Calculated properties

rhombohedral Au5Sn (R32), substitutional Pb on the Au site (Pb_Au) (next to 9 Au and 3 Sn), 1 in 20
functional: DFT (PBEsol)
cell parameter a: 5.242 angstrom
c lattice constant: 14.07 angstrom
avg. dopant–NN distance (12 neighbors): 3.102 angstrom
relative change in mean atomic volume: 4.080 %

monoclinic C2NTi8 (C2/m)
functional: DFT (r2SCAN)
cell parameter a: 9.508 angstrom
unit-cell parameter b: 7.090 angstrom
c lattice constant: 4.542 angstrom
mass density: 4.567 g/cm3
mean NN distance: 2.064 angstrom
β (conventional cell): 90.71 degrees

2H-NbS2 (P63/mmc), Ge substituting for S, 25% Ge
functional: r²SCAN+rVV10
cell parameter a: 3.245 angstrom
c lattice constant: 11.79 angstrom
avg. dopant–NN distance (3 neighbors): 2.767 angstrom
relative change in mean atomic volume: -7.443 %

rhombohedral Co3Fe4Mn (R-3m)
functional: DFT (r2SCAN)
cell parameter a: 8.038 angstrom
c lattice constant: 4.948 angstrom

monoclinic AuCsSeTe2 (C2/c)
functional: DFT (r2SCAN)
cell parameter a: 6.957 angstrom
unit-cell parameter b: 13.65 angstrom
c lattice constant: 8.273 angstrom

trigonal Hf2S3Se5Sn2 (P3m1)
functional: r²SCAN+D3(BJ)
cell parameter a: 3.736 angstrom
c lattice constant: 24.47 angstrom

Hf3Ge2 (P4/mbm), Ag substituting for Hf (4-fold site), 1 in 18
functional: DFT (r2SCAN)
cell parameter a: 7.092 angstrom
c lattice constant: 3.711 angstrom
avg. dopant–NN distance (4 neighbors): 2.809 angstrom
relative change in mean atomic volume: -0.477 %

monoclinic Cd5HgSe6 (Cm), substitutional Cu on the Cd site (Cu_Cd) (site 4 of 5), 1 in 15
functional: DFT (r2SCAN)
cell parameter a: 15.97 angstrom
unit-cell parameter b: 4.313 angstrom
c lattice constant: 10.28 angstrom
avg. dopant–NN distance (4 neighbors): 2.434 angstrom
relative change in mean atomic volume: -1.931 %

tetragonal Ge3Ni2Zr (I4/mmm), substitutional Si on the Ge site (Si_Ge) (7-fold site), 1 in 12
functional: DFT (r2SCAN)
cell parameter a: 3.903 angstrom
c lattice constant: 23.89 angstrom
avg. dopant–NN distance (7 neighbors): 2.556 angstrom
relative change in mean atomic volume: -0.825 %

tetragonal CoFe2Pt3 (P4/mmm)
functional: DFT (PBEsol)
cell parameter a: 2.672 angstrom
c lattice constant: 22.25 angstrom

zinc-blende HgS, substitutional Si on the Hg site (Si_Hg), 1 in 27
functional: DFT (r2SCAN)
cell parameter a: 5.933 angstrom
avg. dopant–NN distance (4 neighbors): 2.174 angstrom
relative change in mean atomic volume: 0.168 %

rhombohedral C4NbTa2V (R3m)
functional: DFT (r2SCAN)
cell parameter a: 3.118 angstrom
c lattice constant: 30.30 angstrom
mass density: 10.81 g/cm3
mean NN distance: 2.184 angstrom
closest atom–atom distance: 2.131 angstrom

tetragonal Ag2MgSn (P4/mmm), substitutional In on the Sn site (In_Sn), 1 in 8
functional: DFT (r2SCAN)
cell parameter a: 4.284 angstrom
c lattice constant: 4.218 angstrom
avg. dopant–NN distance (12 neighbors): 3.005 angstrom
relative change in mean atomic volume: -0.122 %

epsilon-Al8Fe5, substitutional Au on the Fe site (Au_Fe) (12-fold site), 1 in 10
functional: DFT (r2SCAN)
cell parameter a: 8.861 angstrom
avg. dopant–NN distance (12 neighbors): 2.719 angstrom
relative change in mean atomic volume: 2.919 %

Nb
functional: DFT (r2SCAN)
cell parameter a: 3.304 angstrom
lab value: a = 3.3 Å (293 K, X-ray diffraction)

MgSc4Al5 (P4/mmm)
functional: DFT (r2SCAN)
cell parameter a: 3.190 angstrom
c lattice constant: 18.79 angstrom
mass density: 2.944 g/cm3
mean NN distance: 2.928 angstrom
closest atom–atom distance: 2.882 angstrom